DFT results

Mn(i) migration in Zr [P63/mmc] was studied in DFT-r2SCAN, where its magnetic moment of Mn (at the transition state) equals 0.85 μB, its relaxation volume (at the transition state) equals 12.9 Å³ and its shortest Mn-Zr distance (at the transition state) equals 2.32 Å.
Within r²SCAN+rVV10 on rescaled PBEsol geometries, the solute Mn on the (0001) surface of Ru [P63/mmc] (unreconstructed vicinal (01-19) surface with alternating A and B steps, mean terrace width 10.5 Å, close-packed B step (triangular microfacet), Mn adatom at a terrace hcp site, one Mn per 8.1 Å of step length) (remark: relaxed with another moment than this method's; this functional magnetizes the slab) is found to have a magnetic moment of Mn of 4.1 μB.
Within DFT-r2SCAN, the Mn-N pair (Mn on Ir's site and interstitial N) in Ir [Fm-3m] (cell with 108 lattice sites, defect–defect distance 3.22 Å, 2 bridging host atoms, N 4-fold coordinated to Ir) is found to have a magnetic moment of Mn of 3.60 μB and a magnetic moment of N of 0.00 μB.
Within PBEsol on r²SCAN geometries, manganese diffusion by exchange with a vacancy in W [Pm-3n] (substitutional on the W site, paired with V_W) is found to have a magnetic moment of Mn (at the transition state) of 0 μB.
The Mn-Ti pair (Mn on Al's site and Ti on Al's site) in Al [Fm-3m] (108-site supercell, 4.91 Å apart, on lattice sites 4.88 Å apart, sharing 2 host neighbours, antiparallel moments) was studied in DFT-r2SCAN, where its magnetic moment of Mn equals 3.24 μB and its magnetic moment of Ti equals 0.20 μB.
The Mn-Mn pair (Mn on Cu's site) in intermetallic CuAl2 [I4/mcm] (θ structure, 96-site cell, d = 2.33 Å (ideal site spacing 2.40 Å), 4 host atoms neighbouring both, moments antiparallel) was studied in DFT-r2SCAN (remark: the functionals find different magnetic states), where its magnetic moment of Mn equals 2.58 μB.
A manganese substitutional on molybdenum in intermetallic Mo3Al [Pm-3n] was studied in optB86b-vdW on r²SCAN geometries, where its magnetic moment of Mn equals 0.77 μB.
Within RPBE on r²SCAN geometries, Mn(i) migration in RhSi (rhodium silicide) [Pnma] (c > a > b) is found to have a magnetic moment of Mn (in the lowest state) of 2.15 μB.